formula & symmetry & case & functional & remark & result \\
\hline
amorphous indium gallium zinc oxide with an atomic ratio of In:Ga:Zn = 1:1:2 & - & O atom (bonded to 3 In and 1 Zn at 1.97 to 2.30 Å), non-defective cell, melt-quench realization 2 & r2SCAN with semicore states & such values missed their lab check; a learned potential made the glass & ¹⁷O NMR quadrupolar coupling parameter C_Q 2.87 MHz \\
(101) surface of α-cristobalite SiO$_{2}$ with 4.9 Q³ silanols/nm² & - & band of the bend of OH bonded to Si (the lower in wavenumber of 2 such; 2 modes per cell) at the reacting site after the step O-HfCl3* + N2H4 → O-HfCl2(NHNH2)* + HCl (earlier: HfCl4 binds at O-H and loses Cl as HCl), 1.6 nm² supercell & DFT-PBEsol & not checked against measurements; the product may have lower forms; less sure, as it couples to atoms that were held & infrared intensity I$_{⊥}$ (per cell, field perpendicular to the surface plane) 47 km/mol \\
beta-Si$_{3}$N$_{4}$ & - & silicon interstitial, overall spin moment 1 μB when the defect charge is -1, 0 μB when it is -2 & DFT-HSE06 & such energies were too low in their lab check & vertical photoluminescence energy for electron capture at charge -1 0.27 eV; optical ionization energy (vertical) for electron detrapping from charge -2 2.77 eV; vertical transition energy for radiative hole capture, initial charge state -2 2.99 eV; vertical hole photoionization energy of the defect in charge state -1 5.50 eV \\
clean Ru(0001) surface & - & reaction [C6H17N2Si]* + Ru(dmpd)2 → dmpd* + [C6H17N2Si]Ru(dmpd)* (Ru(dmpd)2 = bis(2,4-dimethylpentadienyl)ruthenium) at a full inhibitor layer of bis(dimethylamino)dimethylsilane (bound by SiMe2(NMe2)2 → SiC6H17N2* + ½ H2; 1.9 per nm²), supercell area 1.57 nm², p$_{gas}$ = 10 Pa & transition-state theory on r2SCAN+rVV10 & not checked against measurements; from a constrained structure, not a true saddle; the final products' energy is unknown; with estimated vibrations & log10 of the net rate per site in s⁻¹ at 150 °C, ignoring competing reactions -34.9; log10 of the net rate per site in s⁻¹ at 250 °C, ignoring competing reactions -28.8; log10 of the net rate per site in s⁻¹ at 350 °C, ignoring competing reactions -24.6 \\
Cl atom loss from gaseous IrClBr$_{3}$ to form IrBr$_{3}$ & - & - & PBE0-D3(BJ)//ωB97X-D3(BJ) & not checked against measurements; a ground state's spin is unsure & bond dissociation energy at 0 K 2.33 eV \\
F at the coherent interface of W(001) with TiN(001) & - & most stable interstitial site, 0.80 nm² per solute atom, 1:1 coincidence of surface unit cells, 0° in-plane rotation, strain in TiN of 5.9% and 5.9% & DFT-r2SCAN & not checked against measurements; an idealized interface, with no sites tried inside the TiN; a lower, rearranged form isn't counted & E$_{seg}$ relative to a substitutional site in bulk W (negative if bound) -2.11 eV \\
Ga1 In1 O4 Zn1 & #10 & substitutional magnesium on the zinc site adjacent to a zinc vacancy, Ga and Zn ordered in rows, charge -2, atom: Mg with 5 O at 1.96 to 2.08 Å, part of the defect & HSE06 ΔSCF on r2SCAN geometries & such values missed their lab check, which had only other elements; the frozen core may make Mg's shifts 10 to 20% too large & ΔE$_{B}$(Mg 2p) relative to Mg_Zn (q = 0) -0.88 eV \\
substrate-free HfO$_{2}$ film 2 cation layers thick, cut parallel to the (101) plane of the tetragonal P42/nmc crystal & - & indices in the a, b, c = 3.6, 3.6, 5.2 Å setting, adsorbate-free & HSE06 on r2SCAN+rVV10 geometries & not checked against measurements; the k-mesh can miss a band edge & electron affinity E$_{vac}$ − E$_{C}$ (bulk E$_{C}$, avg. of both faces) 2.17 eV \\
sigma-5 (210)[001] symmetric tilt grain boundary in fcc Cu with Pb impurity & - & one solute per 0.86 nm² of boundary area & DFT-PBEsol & the same calculation in r2SCAN missed its lab check & segregation energy at the preferred site with respect to the substitutional position in bulk Cu (negative = exothermic) -1.19 eV \\
exchange reaction TaCl$_{5}$(g) + SiH$_{2}$Cl$_{2}$(g) → TaHCl$_{4}$(g) + SiHCl$_{3}$(g) & - & - & ωB97X-D3(BJ) & - & length of the newly formed Ta–H bond in the first product 1.73 Å; Mayer bond index for the Ta-H bond formed in the first product 0.96; Hirshfeld atomic charge of tantalum in product 1 0.58 e; length of the new silicon–chlorine bond in the second reaction product 2.03 Å; Mayer bond order of the new Si-Cl bond in the second product 1.22; q(Si) (Hirshfeld, second product) 0.35 e \\
CH$_{3}$C(C)O(ads) → CH$_{2}$C(C)O(ads) + H(ads) on the Mo(321) surface & - & - & r2SCAN+rVV10//rev-vdW-DF2 & not checked against measurements & reaction energy with each species adsorbed separately -0.22 eV \\
the gas-phase dissociative ionization e⁻ + NbF2 → NbF⁺ + F + 2 e⁻ & - & - & PBE0-D3(BJ)//ωB97X-D3(BJ) & not checked against measurements & 0 K thermochemical threshold energy 13.83 eV \\